Computed values

## WAlN2 (space group P3m1), +3% biaxial (0001) strain at constant perpendicular cell length
PW91 results
DOS within ~0.2 eV of E_F: 0.742 states/eV per atom
⟨v_F⟩: 2.239 10⁵ m/s

## LaAlGe (space group I41md), +1.5% axial strain in the [110] direction
RPBE+D3 results
DOS within ~0.2 eV of E_F: 0.255 states/eV per atom

## NbMoS4 (space group P-6m2)
LDA (VWN) results
DOS within ~0.2 eV of E_F: 0.433 states/eV per atom

## ZrMoS4 (space group P-6m2), -1.6% axial strain in the [0001] direction
PBE+D3(BJ) results
remark: doubtful
DOS within ~0.2 eV of E_F: 0.183 states/eV per atom